First-principles data

- Ga-Zn-O in the amorphous phase (Ga:Zn at. ratio 1:5), Zn atom (bonded to 4 O; to 5 O without the defect; 2.29 Å from the defect) at an O vacancy with one H 2.4 Å away (charge -1; as H on metal; the missing O was bonded to 4 Zn; the metals nearest to the vacant site are Zn at 1.6 Å, Zn at 1.6 Å, Zn at 1.8 Å, Zn at 2.3 Å and Zn at 3.2 Å): LAK on r²SCAN geometries (remark: such values missed their lab check; a learned potential made the glass; the structure isn't a minimum in HSE06; it may ionize in a larger cell; metals trap two of the electrons, and in HSE06 such forms are almost never as stable as charge +1) C_Q (e²qQ/h) of ⁶⁷Zn 17.3 MHz
- Ga-Zn-O in the amorphous phase (Ga:Zn at. ratio 1:2), Zn atom (bonded to 3 O; to 4 O without the defect; 1.63 Å from the defect) at an O vacancy with one H 3.9 Å away (charge -1; as H on metal; the missing O was bonded to 4 Zn; the metals nearest to the vacant site are Zn at 1.6 Å, Zn at 1.8 Å, Zn at 1.9 Å, Zn at 2.1 Å and Zn at 2.9 Å): r2SCAN (remark: such values missed their lab check; a learned potential made the glass; it may ionize in a larger cell; metals trap two of the electrons, and in HSE06 such forms are almost never as stable as charge +1) C_Q (e²qQ/h) of ⁶⁷Zn -14.1 MHz, quadrupole asymmetry parameter η 0.74